compound & symmetry & method & remark & top optical phonon [cm-1] \\
\hline
Hf6Fe5Co & Immm & MACE-MPA-0 (machine-learned potential) & without LO-TO splitting & 223 \\
Zr6C3N2 & C2/m & DFT (PBEsol) & without LO-TO splitting & 644 \\
TiCu2 intermetallic & P6/mmm & PET-OMat-S (machine-learned potential) & without LO-TO splitting & 236 \\
Na2PtTe2 & Cmc21 & DFT (PBEsol) & without LO-TO splitting & 191 \\
Nb3W2Mo4 intermetallic & P-3m1 & DFT (PBEsol) & without LO-TO splitting & 258 \\
RuTlTeO6 & P312 & DFT (PBEsol) & without LO-TO splitting & 598 \\
CaPtZn3 intermetallic & Cmcm & DFT (PBEsol) & without LO-TO splitting & 228 \\
AgCu4Al2 intermetallic & I4/mmm & PET-OMat-S (machine-learned potential) & without LO-TO splitting & 281 \\